Computed values

According to r²SCAN, orthorhombic YNi2SiGe (Pma2) (2/2 superlattice) has a mean distance from Si to its 4 nearest neighbours of 2.301 Å. According to r2SCAN+D3(BJ), monoclinic SiGeS2Se2 (C2/m) (1/1 superlattice) has a mean distance from Si to its 4 nearest neighbours of 2.215 Å and a mean distance from Ge to its 4 nearest neighbours of 2.288 Å. According to r²SCAN, HfZrNi2Si2Ge2 (Pmm2) (1 + 1 superlattice) has a mean distance from Si to its 4 nearest neighbours of 2.459 Å.